First-principles data

rhombohedral Mn2S6ScZr (#146)
functional: r2SCAN
electronic density of states at the Fermi level N(EF): 0.22 per eV per atom

tetragonal Ni7P2SiSn2 (#139)
functional: r2SCAN
intensity reflection coefficient at 450 nm: 58 %
intensity reflection coefficient at 550 nm: 64 %
intensity reflection coefficient at 633 nm: 63 %
intensity reflection coefficient at 650 nm: 64 %

C24H20N2O12 (P-1)
functional: r²SCAN+rVV10
hydrostatic pressure coefficient of the energy gap: -62.2 meV/GPa
calculated change in band gap per unit volumetric strain: 0.90 eV
calculated rate of change of the minimum vertical gap with the natural logarithm of volume: 0.37 eV
K: 14.5 GPa

tetragonal Co4TiZn3 (#139)
functional: r2SCAN
bulk modulus B: 140 GPa

La4PTe2Se (P2/m)
functional: r²SCAN+rVV10
minimum lanthanum–phosphorus bond distance d_min: 2.95 Å
minimum lanthanum–selenium bond distance d_min: 3.04 Å
minimum lanthanum–tellurium bond distance d_min: 3.23 Å

orthorhombic Ag5Au2Bi (#71)
functional: r2SCAN
Drude plasma frequency: 6.31 eV
RMS Fermi velocity: 10.0 ×10⁵ m/s
electrical resistivity times electron MFP: 13.1 ×10⁻¹⁶ Ω m²
smallest intraband plasma frequency: 6.01 eV
largest principal value of ωp: 6.49 eV
figure of merit ρλ along the optimal transport axis: 12.8 ×10⁻¹⁶ Ω m²

orthorhombic Ga9Ir3Y2 (#63)
functional: r2SCAN
Drude plasma frequency: 3.54 eV
RMS Fermi velocity: 5.68 ×10⁵ m/s
electrical resistivity times electron MFP: 23.6 ×10⁻¹⁶ Ω m²
smallest intraband plasma frequency: 2.75 eV
largest principal value of ωp: 3.88 eV
figure of merit ρλ along the optimal transport axis: 19.4 ×10⁻¹⁶ Ω m²

tetragonal AsBr5Rb2 (#107)
functional: r²SCAN+rVV10
EFG Vzz (Rb): 0.93 ×10²¹ V/m²
ηQ(Rb): 0.66
Rb quadrupolar coupling constant CQ (absolute value): 3.00 MHz
highest zero-field quadrupole resonance frequency of the Rb nuclei: 1.61 MHz
EFG Vzz (As): -7.63 ×10²¹ V/m²
ηQ(As): 0.00

tetragonal LaSnY2 (#123)
functional: r2SCAN
Fermi-level density of states g(EF) in the presence of SOC: 0.95 per eV per atom

tetragonal GeInPt (#129)
functional: r2SCAN
absorption cross section per particle volume (C_abs/V) for a small sphere immersed in water, 400 to 700 nm: 21 μm²/μm³
absorption cross section per particle volume (C_abs/V) for a small sphere immersed in water, 700 to 1350 nm: 3.4 μm²/μm³

VWMo (C2/m)
functional: r2SCAN
intensity reflection coefficient at 450 nm: 58 %
intensity reflection coefficient at 550 nm: 57 %
intensity reflection coefficient at 633 nm: 58 %
intensity reflection coefficient at 650 nm: 59 %

orthorhombic Al3Au5Sr (#63)
functional: r2SCAN
mean ε2 over 800–2500 nm (interband only, no Drude term): 46

K3Sb2Cl9 (P-3m1)
functional: r²SCAN+rVV10
valence-band hole effective mass within the ab plane: 1.7 m_0
c-axis hole mass mh,c: 0.42 m_0

trigonal Ba2CF2N2 (#164)
functional: r2SCAN
per-atom electron population of the occupied Ba(5p) states: 5.9
VBM-referenced center of mass of the occupied Ba 5p partial DOS: -11.16 eV
per-atom electron population of the occupied C(2p) states: 2.0
VBM-referenced center of mass of the occupied C 2p partial DOS: -4.03 eV
per-atom electron population of the occupied N(2p) states: 4.2
VBM-referenced center of mass of the occupied N 2p partial DOS: -2.28 eV

orthorhombic InNiRuSc (#47)
functional: r2SCAN
Drude plasma frequency: 2.88 eV
RMS Fermi velocity: 5.26 ×10⁵ m/s
electrical resistivity times electron MFP: 32.1 ×10⁻¹⁶ Ω m²
smallest intraband plasma frequency: 2.56 eV
largest principal value of ωp: 3.35 eV
figure of merit ρλ along the optimal transport axis: 24.6 ×10⁻¹⁶ Ω m²

Sr3LaCo4O12 (Pm)
functional: r²SCAN+U
energy above the convex hull: 14 meV/atom
crystal density: 5.72 g cm⁻³